Within DFT (PBEsol), a neutral vacancy on the Lu sublattice in Lu₂AlGaB₈ (space group Amm2) (24-atom host supercell, chemical potentials taken from the elemental phases) is found to have an E_form of 4.19 eV.
Within PET-OMat-S (machine-learned potential), a neutral vacancy on the Si sublattice (site 1 of 2) in ordered Sn₀.₂₅Si₀.₇₅O₂ (space group Cmmm) (24-atom host supercell, chemical potentials taken from the elemental phases) is found to have an E_form of 12.73 eV.
Within PET-OMAD-S (machine-learned potential), a neutral Ru interstitial in LaRu4P12 (space group Im-3) (34-atom cell, from the pure elements) is found to have an E_form of 1.30 eV.
Within DFT (PBEsol), a neutral native Ag interstitial in 4H-Ag (space group P6₃/mmc) (36-atom host supercell, chemical potentials taken from the elemental phases) (remark: doubtful) is found to have an E_form of 3.96 eV.
A neutral Si vacancy (site 1 of 4) in IrPt2PdSi4 (space group Pm) (32-atom cell, from the pure elements) was studied in DFT (PBE), where its E_form equals 1.52 eV.
A neutral vacancy on the Mg sublattice (site 1 of 2) in Mg₂ZnO₃ (space group P-1) (24-atom host supercell, chemical potentials taken from the elemental phases) was studied in LAK (remark: doubtful: it includes the strain energy of another functional's geometry), where its E_form equals 8.19 eV.
Within r²SCAN+rVV10, a neutral O interstitial in ZrSi₅N₈ (space group I-4) (28-atom host supercell, chemical potentials taken from the elemental phases) (remark: doubtful: it includes the strain energy of another functional's geometry) is found to have an E_form of -0.13 eV.
Within DFT (LDA), a neutral vacancy on the As sublattice in ordered GaAs₀.₇₅P₀.₂₅ (space group P-43m) (32-atom host supercell, chemical potentials taken from the elemental phases) (remark: doubtful: it includes the strain energy of another functional's geometry) is found to have an E_form of 3.48 eV.
Within DFT (PBEsol), a neutral vacancy on the Ge sublattice (site 1 of 5) in Ge₅Sn (space group P2/m) (24-atom cell, Ge-rich growth conditions) is found to have an E_form of 1.79 eV.
A neutral vacancy on the O sublattice (next to 2 Si) in HfSiO₄ (space group Cmmm) (24-atom host supercell, chemical potentials taken from the elemental phases) was studied in DFT (PBE) (remark: doubtful), where its E_form equals 4.99 eV.
Within MACE-MPA-0+D3(BJ) (machine-learned potential), a neutral vacancy on the O sublattice (site 2 of 8) in ordered Mg₀.₅Zn₀.₅O (space group P3m1) (48-atom host supercell, chemical potentials taken from the elemental phases) is found to have an E_form of 4.21 eV.
Within DFT (PBEsol), a neutral vacancy on the Sn sublattice in ordered Sn₀.₂₅Si₀.₂₅Ge₀.₅ (space group Pmn2₁) (32-atom host supercell, chemical potentials taken from the elemental phases) is found to have an E_form of 2.37 eV.
A neutral vacancy on the S sublattice (site 4 of 4) in KInP₂S₇ (space group C2) (33-atom host supercell, chemical potentials taken from the elemental phases) was studied in DFT (LDA) (remark: doubtful: it includes the strain energy of another functional's geometry), where its E_form equals 0.89 eV.
Within PET-MAD-S 1.6+D3(BJ) (machine-learned potential), neutral antisite Se on the S sublattice (site 4 of 5) in ordered MoS₁.₂₅Se₀.₇₅ (space group Pm) (24-atom host supercell, chemical potentials taken from the elemental phases) is found to have an E_form of 0.45 eV.
Within RPBE, a neutral vacancy on the Al sublattice in ordered Sc₀.₆Al₀.₄N (space group R-3m) (40-atom host supercell, chemical potentials taken from the elemental phases) (remark: doubtful: it includes the strain energy of another functional's geometry) is found to have an E_form of 7.57 eV.
A neutral vacancy on the Ti sublattice (site 1 of 7) in ordered Hf₀.₁₂₅Ti₀.₈₇₅Si (space group Pm) (32-atom host supercell, chemical potentials taken from the elemental phases) was studied in DFT (r2SCAN), where its E_form equals 3.51 eV.